Q: What does r2SCAN give for a Ni substitutional on B in cubic BAs (F-43m) (net spin 2 μB at charge -1 and 1 μB at charge -2) (remark: such energies were too low in their lab check)?
A: The vertical absorption energy for exciting an electron from the defect at charge -2 to the conduction band is 0.15 eV and the vertical emission energy for radiative hole capture at charge state -2 is 1.23 eV.

Task: estimate the r2SCAN result for an O atom (bonded to 1 In, 1 Ga and 1 Zn; 3.23 Å from the defect) at interstitial H (charge -1; as H on metal; nearest metals In at 1.8 Å, In at 1.9 Å, Zn at 2.7 Å, Zn at 3.0 Å and In at 3.2 Å) in a-In–Ga–Zn–O with cation ratio In:Ga:Zn = 2:1:1 (remark: not checked against measurements; a learned potential made the glass; usually not the lowest form at this charge; without the cell's charged background, about 0.2 eV higher per unit of positive charge; with the core hole its sign may differ).
Answer: O 1s binding energy shift in the initial-state approximation, relative to the O mean in the pristine film -0.40 eV and O 1s binding energy shift in the initial-state approximation, relative to the same atom without the defect 0.05 eV

Task: estimate the HSE06 result for the complex formed by a Cu substitutional on Ga and a Li interstitial in GaAs (in its lowest form at each charge).
Answer: relaxation volume of the defect with charge -1, electron chemical potential at the VBM 1.5 Å³, ΔV_rel (q = -1, E_F = E_C) -17.3 Å³, biaxial strain coefficient of the formation energy ((001) plane, tensile strain positive) in charge state -1, Fermi energy at the valence-band maximum -8 meV/%, strain derivative of the defect formation energy for uniaxial stress along [110] (tensile strain positive), charge state -1, E_F at the VBM, minimum over defect orientations -5 meV/% and formation energy change per unit tensile strain under [110] uniaxial stress, highest value over orientations, q = -1, E_F at the valence band maximum -3 meV/%

Task: estimate the harmonic transition-state theory on r²SCAN+rVV10//rev-vdW-DF2 result for Al(C2H5)2F* dissociation to Al(C2H5)F* + C2H5* on NiAl(100)-Al (remark: the same calculation in rev-vdW-DF2 missed its lab check on barriers; no saddle, as the path falls straight to the products).
Answer: log10 of the forward rate constant in s⁻¹ at 200 °C 12.4, log10 of the forward rate constant in s⁻¹ at 300 °C 12.5, log10 of the forward rate constant in s⁻¹ at 400 °C 12.5, log10 k_b (s⁻¹ per site, unit coverages) at 300 °C 7.3 and log10 of the fraction of gas-phase collisions with the surface that lead to reaction at 300 °C 0.0

Q: What does r2SCAN give for an O atom (bonded to 2 In and 2 Zn; 3.84 Å from the defect) at an O vacancy holding one H (charge +1; as H on metal; the missing O was bonded to 3 In and 1 Zn; nearest metals In at 2.0 Å, In at 2.3 Å, Zn at 2.6 Å, In at 2.7 Å and In at 3.6 Å) in a-In-Zn-O (cation ratio In:Zn = 1:3) (remark: not checked against measurements; a learned potential made the glass; without the cell's charged background, about 0.2 eV higher per unit of positive charge; with the core hole its sign may differ)?
A: The O 1s binding energy shift in the initial-state approximation, relative to the O mean in the pristine film is 0.09 eV and the O 1s binding energy shift in the initial-state approximation, relative to the same atom without the defect is -0.08 eV.

Task: estimate the r2SCAN result for the C-O pair (interstitial C and interstitial O) in W (Im-3m) (108-site supercell) (remark: not checked against measurements; the interaction reaches far, so further shells and periodic images may matter).
Answer: E_b of the most stable configuration found (E_b > 0 for attraction) 0.615 eV

Task: estimate the PW6B95-D3(BJ)//ωB97X-D3(BJ) result for the gas-phase ligand exchange Rh(C2H4)2(acac) + AlCl3 → Rh(C2H4)2Cl + Al(acac)Cl2 (acac: acetylacetonate) (remark: not checked against measurements).
Answer: enthalpy change at 298 K from the separated reactants to the singlet activated complex of step 2 of 2 -142.5 kJ/mol

Q: What does RPBE//r²SCAN+rVV10 give for the ligand transfer F* + SiCl4 → Cl* + SiFCl3, which hands Cl to a top Zr atom (originally bonded to 6 F; already with 2 Cl in place of as many F) on ZrF4(100) in the β phase (1.54 nm² cell) (remark: not checked against measurements)?
A: The binding energy of the reactant on the surface before reaction (negative if bound) is 0.51 eV and the E(adsorbed products) − E(separated reactants) is 1.53 eV.